First-principles data

bare W(110), reaction MoO2(acac)2 → MoO(acac)2* + O* (MoO2(acac)2 = bis(acetylacetonato)dioxomolybdenum) at a full inhibitor layer of aniline (bound by aniline → C6H6N* + ½ H2; 2.7 per nm²), 1.48 nm² cell
functional: r²SCAN+rVV10
remark: not checked against measurements
reaction energy from the separated reactants to the adsorbed products: -3.25 eV

bare TiN(100) slab, reaction Mo(CO)6 → Mo(CO)5* + CO* at a full inhibitor layer of (dimethylamino)dimethyl(octyl)silane (bound by SiMe2(nOct)(NMe2) → SiC12H28N* + ½ H2; 1.1 per nm²), slab cell with a surface area of 1.78 nm²
functional: rev-vdW-DF2//r²SCAN+rVV10
remark: not checked against measurements; its electronic state is in doubt
reaction energy from the separated reactants to the adsorbed products: -0.63 eV

amorphous HfO$_2$ with 6.7 OH/nm², reaction Hf(NEtMe)4 → HfC12H32N4(H)* (in which the surface's O-H bond parts, with what it took from the surface in brackets; Hf(NEtMe)4 = tetrakis(ethylmethylamido)hafnium) at a full inhibitor layer of ethanol (bound by EtOH + OH* → C2H5O* + H2O; 5.9 per nm²), less one molecule per cell,, slab cell with a surface area of 1.19 nm²
functional: r²SCAN+rVV10
remark: not checked against measurements; a product has no bond to the surface, and might desorb; one patch of a glass that a learned potential made
reaction energy from the separated reactants to the adsorbed products: -0.40 eV

w-CoO(0001) with a bridging OH density of 5.7 × 10¹⁴ cm⁻² (Co native oxide model), reaction O-H* + Mo(NtBu)2(NMe2)2 → O-Mo(NtBu)2(NMe2)* + HNMe2 (Mo(NtBu)2(NMe2)2 = bis(tert-butylimido)bis(dimethylamido)molybdenum), slab cell with a surface area of 1.40 nm²
functional: r²SCAN+rVV10
remark: not checked against measurements
reaction energy from the separated reactants to the adsorbed products: -2.53 eV
energy of the separated products relative to the separated reactants: -1.60 eV
ΔE$_{des}$ (gaseous product): 0.93 eV

amorphous SiO$_2$ with 4.1 OH/nm², reaction [C2H3O2]* + Mo(MeCp)(CO)2(NO) → [C2H3O2]Mo(MeCp)(CO)(NO)* + CO (Mo(MeCp)(CO)2(NO) = dicarbonyl(methylcyclopentadienyl)(nitrosyl)molybdenum) at a full inhibitor layer of acetic acid (bound by AcOH + OH* → C2H3O2* + H2O; 3.4 per nm²), less one molecule per cell,, slab cell with a surface area of 1.45 nm²
functional: optB88-vdW//r²SCAN+rVV10
remark: not checked against measurements; one patch of a glass that a learned potential made; the slab has a lower form
reaction energy from the separated reactants to the adsorbed products: 0.56 eV

Cu(111) (clean surface), reaction Ru(tmm)(CO)3 → Ru(CO)3* + tmm* (Ru(tmm)(CO)3 = tricarbonyl(trimethylenemethane)ruthenium), slab cell with a surface area of 0.88 nm²
functional: rev-vdW-DF2//r²SCAN+rVV10
remark: not checked against measurements
reaction energy from the separated reactants to the adsorbed products: -0.92 eV

non-crystalline Si$_3$N$_4$ with areal densities of 4.3 F and 4.3 NH per square nanometre, reaction F* + Hf(NEtMe)4 → NEtMe* + HfF(NEtMe)3 (Hf(NEtMe)4 = tetrakis(ethylmethylamido)hafnium), slab cell with a surface area of 1.16 nm²
functional: ωB97M-V//r²SCAN+rVV10
remark: not checked against measurements; its edge-sharing tetrahedra may be unusually reactive; one patch of a glass that a learned potential made; the slab has a lower form
reaction energy from the separated reactants to the adsorbed products: -1.55 eV
energy of the separated products relative to the separated reactants: -0.51 eV
ΔE$_{des}$ (gaseous product): 1.03 eV

Ru(0001) (clean surface), reaction RuO4 → RuO4* (between the inhibitors) at a full inhibitor layer of butanoic acid (bound by nPrCOOH → C4H7O2* + ½ H2; 6.3 per nm²), less one molecule per cell,, slab cell with a surface area of 1.57 nm²
functional: r²SCAN+rVV10
remark: not checked against measurements; the inhibitors move aside, over an unknown barrier
reaction energy from the separated reactants to the adsorbed products: -4.81 eV

amorphous MoO3 with 4.1 OH per nm² (a model of molybdenum's native oxide), carrying the product of O-H* + MoO2(acac)2 → O-MoO2(acac)* + Hacac, reaction MoO2(acac)* + H2 → MoHO2* + Hacac, slab cell with a surface area of 1.46 nm²
functional: optB88-vdW//r²SCAN+rVV10
remark: not checked against measurements; one patch of a glass that a learned potential made; the precursor's own reaction is doubtful
energy of the separated products relative to the separated reactants: 2.25 eV

bare Pt(111), reaction C4H7O* → C4H6O + H* at a full inhibitor layer of butanal (bound by butanal → C4H7O* + ½ H2; 5.4 per nm²), 1.67 nm² cell
functional: RPBE//r²SCAN+rVV10
remark: r2SCAN+rVV10 missed its lab check on layers' densities and losses; other bonds change too; the reference surface relaxed to a lower form
reaction energy with products at infinite separation: 0.22 eV
ΔE$_{des}$ (gaseous product): -0.67 eV

Mo(110) (clean surface), reaction MoCl5 → MoCl4* + Cl* at a full inhibitor layer of pinacolborane (bound by HBpin → BC6H12O2* + ½ H2; 2.6 per nm²), less one molecule per cell,, slab cell with a surface area of 1.54 nm²
functional: rev-vdW-DF2//r²SCAN+rVV10
remark: not checked against measurements; other bonds change too
reaction energy from the separated reactants to the adsorbed products: -7.34 eV

disordered RuO$_2$ on Ru(0001) with an OH density of 3.8 nm⁻² (ruthenium native-oxide model), reaction RuCp2 → C10H9Ru* + H* (by C-H scission; RuCp2 = bis(cyclopentadienyl)ruthenium), slab cell with a surface area of 1.57 nm²
functional: optB88-vdW//r²SCAN+rVV10
remark: not checked against measurements; its electronic state is in doubt; one patch of a glass that a learned potential made
reaction energy with the products still adsorbed and the surface annealed, referenced to the separated reactants: -0.44 eV

H-terminated Si(110) (one H per top-layer Si atom), reaction Si-H* + Ru(tmm)(CO)3 → Si-Ru(CO)3(tmm·H)* (Ru(tmm)(CO)3 = tricarbonyl(trimethylenemethane)ruthenium), slab cell with a surface area of 1.25 nm²
functional: HSE06-D3(BJ)//r²SCAN+rVV10
remark: not checked against measurements
reaction energy from the separated reactants to the adsorbed products: 0.08 eV